Computed values

| Formula | Space group | Functional | E_form [eV/atom] |
|---|---|---|---|
| trigonal CsSrHoCl6 | P312, no. 149 | r²SCAN+rVV10 | -2.69 |